{"compound": "KYS2", "space_group": "No. 166", "method": "DFT (PBE)", "orientationally averaged effective hole mass (harmonic average) [mₑ]": 0.580}
{"compound": "CSiO4", "space_group": "I41md", "system": "+1.2% uniaxial strain along [110]", "method": "r2SCAN meta-GGA", "orientationally averaged effective hole mass (harmonic average) [mₑ]": 2.175, "elastic strain energy [meV per atom]": 0.381, "uniaxial normal stress (compression negative) [GPa]": 1.287}
{"compound": "ordered GeS0.75Se1.25", "space_group": "No. 5", "system": "-1% isotropic strain within the (001) plane", "method": "DFT (PBE)", "remark": "doubtful", "orientationally averaged effective hole mass (harmonic average) [mₑ]": 1.662}
{"compound": "Ba3HfTi2O9", "space_group": "No. 25", "method": "r2SCAN meta-GGA", "remark": "doubtful", "orientationally averaged effective hole mass (harmonic average) [mₑ]": 1.301}